crystal	system	functional	remark	isotropic ¹¹⁵In HFCC [MHz]	principal ¹¹⁵In hyperfine coupling constant of least magnitude [MHz]	¹¹⁵In A-tensor principal value (middle by absolute value) [MHz]	¹¹⁵In A-tensor principal value (largest by absolute value) [MHz]
amorphous InGaZnO4 of low density (5.53 g/cm³)	In atom (neighbours O at 2.01, 2.16, 2.17, 2.22 and 2.29 Å; nearest metal In at 3.25 Å; 4.72 Å from the defect) at an O vacancy holding one H (charge 0; as H on metal; the missing O was bonded to 2 In and 1 Ga; nearest metals Ga at 1.7 Å, In at 2.6 Å, Ga at 2.9 Å, Zn at 3.2 Å and Ga at 3.5 Å)	r²SCAN	not checked against measurements; a learned potential made the glass; it may ionize in a larger cell; this method's Ga and In couplings were 30 to 70% too small in two measured radicals; the isotropic part lacks core polarization; this form is never the stable one in HSE06	170	167	168	175